DFT results

DFT (PBE) gives monoclinic CoPd (C2/m, #12) (+1% biaxial strain in the (100) plane) a longest distance from Co to its first shell of neighbours of 2.932 Å and a strain normal to the (100) plane of -0.746 %.
r2SCAN meta-GGA gives monoclinic CoNiAu$_{2}$Sn$_{4}$ (C2/m, #12) (-3% biaxial strain in the (001) plane) a longest distance from Co to its first shell of neighbours of 2.632 Å and a strain normal to the (001) plane of 3.871 %.
DFT (PBE) gives Fe3RhCo2 (Pmma) (+1.6% uniaxial strain along [001]) a longest distance from Co to its first shell of neighbours of 2.995 Å and a mean transverse strain of -0.634 %.
DFT (PBE) gives orthorhombic Co$_{2}$RuO$_{4}$ (Imma, #74) (+2% uniaxial strain along [010]) a longest distance from Co to its first shell of neighbours of 1.968 Å and a mean transverse strain of -0.618 %.
DFT (PBEsol) predicts that WMoRu2Co4 (Amm2) (+2% biaxial strain in the (001) plane) has a longest distance from Co to its first shell of neighbours of 2.672 Å and a strain normal to the (001) plane of -1.347 %.
DFT (PBEsol) predicts that orthorhombic MnCoNi$_{2}$ (Pmmm, #47) (-1% uniaxial strain along [100]) has a longest distance from Co to its first shell of neighbours of 2.468 Å and a mean transverse strain of 0.239 %.
DFT (PBE) predicts that CoAl5 (P2/m) (+2% biaxial strain in the (001) plane) has a longest distance from Co to its first shell of neighbours of 2.895 Å and a strain normal to the (001) plane of -1.598 %.
DFT (PBE) gives orthorhombic CoNi$_{2}$B$_{3}$ (Amm2, #38) (+3% biaxial strain in the (001) plane) a longest distance from Co to its first shell of neighbours of 2.222 Å and a strain normal to the (001) plane of -2.116 %.
r2SCAN meta-GGA predicts that orthorhombic CoNiPAs (Pmm2, #25) (at 4 GPa) has a longest distance from Co to its first shell of neighbours of 2.557 Å and a change in volume of -2.133 %.
DFT (PBEsol) gives CoGe2 (Cmce) (+0.5% biaxial strain in the (001) plane) a longest distance from Co to its first shell of neighbours of 2.520 Å and a strain normal to the (001) plane of -0.330 %.
DFT (PBEsol) predicts that monoclinic Fe$_{2}$CoNiB$_{4}$ (Pm, #6) (+1% biaxial strain in the (010) plane) has a longest distance from Co to its first shell of neighbours of 2.139 Å and a strain normal to the (010) plane of -1.034 %.
DFT (PBEsol) gives orthorhombic IrCo$_{2}$NiAl$_{4}$ (Pmmm, #47) (-2.25% biaxial strain in the (001) plane) a longest distance from Co to its first shell of neighbours of 2.470 Å and a strain normal to the (001) plane of 3.502 %.
DFT (PBEsol) gives Ru3Co (Imm2) (+3% uniaxial strain along [010]) a longest distance from Co to its first shell of neighbours of 2.638 Å and a mean transverse strain of -0.789 %.
DFT (PBE) predicts that orthorhombic MoCoCu$_{2}$ (Amm2, #38) (+3% uniaxial strain along [100]) has a longest distance from Co to its first shell of neighbours of 2.687 Å and a mean transverse strain of -0.684 %.
DFT (PBE) gives orthorhombic Ta$_{2}$Mo$_{3}$Co$_{3}$ (Amm2, #38) a longest distance from Co to its first shell of neighbours of 3.152 Å.
DFT (PBEsol) gives orthorhombic Ru$_{2}$RhCo (Pmm2, #25) (+2% biaxial strain in the (001) plane) a longest distance from Co to its first shell of neighbours of 2.719 Å and a strain normal to the (001) plane of -1.317 %.
r2SCAN meta-GGA gives Co2TiAl4 (Cm) (-2.25% uniaxial strain along [001]) a longest distance from Co to its first shell of neighbours of 3.136 Å and a mean transverse strain of 0.791 %.
DFT (PBEsol) predicts that orthorhombic Y$_{3}$Hf$_{3}$CoHg$_{2}$ (Amm2, #38) (-1.6% uniaxial strain along [010]) has a longest distance from Co to its first shell of neighbours of 2.956 Å and a mean transverse strain of 0.578 %.
DFT (PBE) gives monoclinic Co$_{3}$NiSi$_{8}$ (C2/m, #12) (+2.4% biaxial strain in the (100) plane) a longest distance from Co to its first shell of neighbours of 2.362 Å and a strain normal to the (100) plane of -1.665 %.
DFT (PBEsol) gives Zr2Ti2CoPt (C2/m) (-2% biaxial strain in the (100) plane) a longest distance from Co to its first shell of neighbours of 2.584 Å and a strain normal to the (100) plane of 2.123 %.
DFT (PBEsol) gives monoclinic RuCo$_{5}$ (C2/m, #12) (-3% biaxial strain in the (100) plane) a longest distance from Co to its first shell of neighbours of 2.524 Å and a strain normal to the (100) plane of 1.211 %.
DFT (PBE) predicts that CoWP (Pnma) (-2.4% biaxial strain in the (001) plane) has a longest distance from Co to its first shell of neighbours of 2.321 Å and a strain normal to the (001) plane of 2.157 %.
DFT (PBE) gives NaCoO2 (Pmmn) (+2% uniaxial strain along [001]) a longest distance from Co to its first shell of neighbours of 1.899 Å and a mean transverse strain of -0.555 %.
DFT (PBEsol) gives monoclinic IrCoNi$_{2}$Si$_{4}$ (Pm, #6) (-1.2% biaxial strain in the (001) plane) a longest distance from Co to its first shell of neighbours of 2.794 Å and a strain normal to the (001) plane of 1.222 %.